{"compound": "RbPrS2", "space_group": "R-3m", "measured": "a = 4.222, c = 22.87 Å (α-NaFeO2 type, X-ray diffraction)", "method": "PBEsol", "lattice constant a [Å]": 4.149, "lattice constant c [Å]": 22.67, "density [g/cm³]": 4.283, "mean distance to the nearest neighbour [Å]": 2.941, "shortest distance from Pr to its first shell of neighbours [Å]": 2.815, "longest distance from Pr to its first shell of neighbours [Å]": 2.815}
{"compound": "Sn3S3Se2Te", "space_group": "P3m1, no. 156", "system": "+0.8% biaxial strain in the (0001) plane", "method": "r²SCAN+D3(BJ)", "energy relative to the unstrained cell [meV/atom]": 1.332, "mean in-plane stress, positive in tension [GPa]": 1.019}
{"compound": "ZnCu2Hf", "space_group": "P4/mmm, no. 123", "method": "BEEF-vdW", "remark": "without LO-TO splitting", "top optical phonon [cm⁻¹]": 182}
{"compound": "C10H8Cl2AgI2N2", "space_group": "P-1", "method": "r²SCAN+D3(BJ)", "remark": "doubtful", "longest distance from Cl to its first shell of neighbours [Å]": 2.835}
{"compound": "ZrAl2PbO6", "space_group": "Amm2, no. 38", "method": "SevenNet-l3i5 (machine-learned potential)", "lowest optical phonon at the zone centre (negative if imaginary) [cm⁻¹]": 79.23}
{"compound": "InSn3N2", "space_group": "P6_3/mmc, no. 194", "system": "at 16 GPa", "method": "BEEF-vdW", "calculated band gap [eV]": 0.00}
{"compound": "Ga3AlN2As2", "space_group": "Pm", "method": "PBEsol", "volume [Å³ per atom]": 16.1}
{"compound": "Li2WF6", "space_group": "P-31m", "system": "P-31m order with 33% unlike pairs", "method": "PBEsol", "volume [Å³ per atom]": 10.7}